When SnZrPb₂Se₆ (Cm, #8) is calculated with DFT-r2SCAN, the shortest bond length from Sn to its first coordination sphere is 2.479 Å and the longest Sn bond length in the first coordination shell is 2.628 Å. We ran DFT-r2SCAN on SnCdO₃ (C2/m, #12) and found that its shortest bond length from Sn to its first coordination sphere is 1.986 Å and its longest Sn bond length in the first coordination shell is 2.248 Å. When ordered Sn₀.₂₅Si₀.₂₅Ge₀.₅ (Pm, #6) is calculated with DFT-PBE, the shortest bond length from Sn to its first coordination sphere is 2.634 Å and the longest Sn bond length in the first coordination shell is 2.701 Å.